cubic Ta (tantalum) (Im-3m), freestanding 0.7-nm-thick (110)-oriented thin film, 3 atomic layers thick, top surface covered by an ordered oxygen overlayer at 6.5 atoms nm⁻² | r2SCAN meta-GGA | O height above the topmost atom of the film: 1.08 angstrom | shortest O(ads)–Ta interatomic distance: 2.01 angstrom
orthorhombic NiSi (nickel monosilicide) (Pnma), freestanding 0.67-nm-thick (010)-oriented thin film, 4 atomic layers thick, top surface covered by an ordered oxygen overlayer at 3.5 atoms nm⁻² | r2SCAN meta-GGA | O height above the topmost atom of the film: 0.94 angstrom | shortest O(ads)–Si interatomic distance: 1.71 angstrom
cubic CoAl (cobalt aluminide) (Pm-3m), freestanding 1.2-nm-thick (110)-oriented thin film, 6 atomic layers thick, top surface covered by an ordered oxygen overlayer at 8.9 atoms nm⁻² | GGA-PBEsol | O height above the topmost atom of the film: 0.86 angstrom | shortest O(ads)–Al interatomic distance: 1.80 angstrom | shortest O(ads)–Co interatomic distance: 1.88 angstrom
MoSi2 (I4/mmm), free-standing 0.59 nm thick (101) film, 6 atomic layers, both faces Si-terminated and cut 0.99 Å above the next Mo layer, with 7.4 O atoms/nm² adsorbed in an ordered layer on the top face | r2SCAN meta-GGA | O height above the topmost atom of the film: 0.82 angstrom | shortest O(ads)–Si interatomic distance: 1.61 angstrom
cubic CoSi2 (cobalt disilicide) (Fm-3m), freestanding 1.84-nm-thick (111)-oriented thin film, 18 atomic planes, both surfaces ending in Si 0.77 Å above the adjacent Co plane as cut, ordered O overlayer adsorbed on the upper surface at a coverage of 8.2 atoms nm⁻² | r2SCAN meta-GGA | O height above the topmost atom of the film: 1.01 angstrom | shortest O(ads)–Si interatomic distance: 1.60 angstrom
cubic Rh (rhodium) (Fm-3m), freestanding 0.66-nm-thick (111)-oriented thin film, 3 atomic layers thick, top surface covered by an ordered oxygen overlayer at 8 atoms nm⁻² | r2SCAN meta-GGA (remark: magnetic here, unlike the bulk, perhaps spuriously) | O height above the topmost atom of the film: 1.16 angstrom | shortest O(ads)–Rh interatomic distance: 1.96 angstrom